DFT results

| Compound | Symmetry | Case | Functional | Remark | E_f [eV] |
|---|---|---|---|---|---|
| Ga4Al4Se7S | P3m1 | neutral missing Al atom (site 2 of 4), vs. pure elements, 48 atoms/cell | SevenNet-l3i5+D3(BJ) (machine-learned potential) | - | 2.24 |
| TiMoS2Se2 | P3m1 | neutral F interstitial defect, vs. pure elements, 24 atoms/cell | r2SCAN+D3(BJ) | doubtful: the cell, or its vacuum, may be too small for this result | -2.50 |
| CaScPt2Al | I-4m2 | neutral H interstitial, 25-atom cell, from the pure elements | MACE-MPA-0 (machine-learned potential) | - | -0.12 |
| Al4Hf2ZrC6 | R-3m | neutral H interstitial defect, vs. pure elements, 52 atoms/cell | DFT (PBEsol) | - | -0.20 |
| NbMoSi | Pnma | neutral missing Mo atom, vs. pure elements, 24 atoms/cell | mBEEF | doubtful: it includes the strain energy of another functional's geometry | 1.61 |
| ZrTi2VS8 | P-1 | neutral Ti interstitial, vs. pure elements, 36 atoms/cell | SevenNet-l3i5 (machine-learned potential) | - | -4.74 |
| SnGeSi10 | P3m1 | neutral Ge vacancy, 48-atom cell, from the pure elements | DFT (PBEsol) | - | 2.90 |
| V4AuSiC2 | P-6m2 | neutral Si-on-Au antisite, vs. pure elements, 32 atoms/cell | MACE-MPA-0 (machine-learned potential) | - | -0.49 |
| MgIn2Po4 | I-4 | neutral missing In atom (site 2 of 2), vs. pure elements, 35 atoms/cell | r2SCAN meta-GGA | - | 2.37 |
| Sn2BiSb3Te8 | Cm | neutral missing Te atom (site 5 of 8), vs. pure elements, 42 atoms/cell | HSE06 hybrid DFT | doubtful: it includes the strain energy of another functional's geometry | 1.63 |
| monazite-type LaAsO4 | P21/c | neutral O vacancy (site 4 of 4), 24-atom cell, from the pure elements | r2SCAN+D3(BJ)-ATM | doubtful: it includes the strain energy of another functional's geometry | 2.65 |
| TiTaCo2 | P4/mmm | neutral missing Ta atom, vs. pure elements, 32 atoms/cell | HSE06 hybrid DFT | doubtful: it includes the strain energy of another functional's geometry | 3.31 |
| LiSr2RuO6 | Fm-3m | neutral missing Sr atom, vs. pure elements, 40 atoms/cell | r2SCAN meta-GGA | - | 8.55 |
| Mg2Zn4S3Se3 | Pm | neutral Se vacancy (site 2 of 3), 24-atom cell, from the pure elements | r2SCAN meta-GGA | - | 4.09 |
| La3P2S | P-3m1 | neutral missing La atom (next to 3 P and 3 S), vs. pure elements, 54 atoms/cell | DFT (PBEsol) | doubtful | 4.65 |
| Ni5ZnAl2 | Cmmm | neutral missing Zn atom, vs. pure elements, 32 atoms/cell | r2SCAN+rVV10 | - | 2.27 |
| Mg6RhAg | I4/mmm | neutral Ag vacancy, 72-atom cell, from the pure elements | DFT (PBEsol) | - | 0.45 |
| plutonium(III) iodide | Cmcm | neutral missing Pu atom, supercell of 24 atoms, under plutonium-rich conditions | rVV10 | doubtful | 5.29 |
| Pt2Ni3Sn4 | P3m1 | neutral Ni-on-Pt antisite (8-fold site), vs. pure elements, 36 atoms/cell | r2SCAN+rVV10 | - | 1.08 |
| Hg6SSe2Te3 | P1 | neutral Te vacancy (site 1 of 3), 36-atom cell, from the pure elements | SevenNet-l3i5 (machine-learned potential) | - | 1.24 |
| Hf3Pt2S3Se7 | P3m1 | neutral missing Pt atom (next to 6 S), vs. pure elements, 45 atoms/cell | rev-vdW-DF2 | - | 4.11 |
| Ca2Pt7ZnP3 | I-4m2 | neutral Pt vacancy (site 1 of 4), 26-atom cell, from the pure elements | r2SCAN meta-GGA | - | 1.47 |
| BaAl2Sn2 | P4/nmm | neutral missing Ba atom, vs. pure elements, 30 atoms/cell | SevenNet-0 (machine-learned potential) | doubtful: it relaxed to a cell whose proportions differ from the given one's by over 8% | 2.24 |
| Sc3As2Te | I4/mmm | neutral Sc interstitial, vs. pure elements, 30 atoms/cell | PET-OMat-S (machine-learned potential) | - | 2.99 |
| Co2AuTe4 | I41/amd | neutral O interstitial defect, vs. pure elements, 28 atoms/cell | r2SCAN meta-GGA | - | -0.48 |
| Sr2LuWO6 | C2/m | neutral Sr interstitial, vs. pure elements, 30 atoms/cell | DFT (PBEsol) | doubtful: two programs disagree under PBEsol | 4.90 |
| SrRh2B2N | I4/mmm | neutral B-on-N antisite, vs. pure elements, 30 atoms/cell | DFT (PBEsol) | - | 3.32 |
| VHfNbC3 | P3m1 | neutral missing Hf atom, vs. pure elements, 24 atoms/cell | optPBE-vdW | doubtful: it includes the strain energy of another functional's geometry | 6.32 |
| Ga5AlN5As | Cm | neutral missing Ga atom (site 1 of 5), vs. pure elements, 36 atoms/cell | r2SCAN meta-GGA | - | 1.07 |
| Ti2Pd2InSb | Fdd2 | neutral Pd interstitial, 24-atom cell, from the pure elements | r2SCAN meta-GGA | - | 0.04 |
| CsK2RhO2 | I4/mmm | neutral K vacancy, 30-atom cell, from the pure elements | DFT (PBEsol) | - | 1.48 |
| Fe12B5Si | Immm | neutral Si-on-Fe antisite (14-fold site), vs. pure elements, 36 atoms/cell | HSE06 hybrid DFT | doubtful: it includes the strain energy of another functional's geometry | 1.21 |